First-principles data

Nb3O7F (space group Cm) by r2SCAN meta-GGA -> largest linear electro-optic coefficient 7.31 pm/V, maximum n³r 87.8 pm/V, largest n³r divided by the dielectric constant along the field 5.53 pm/V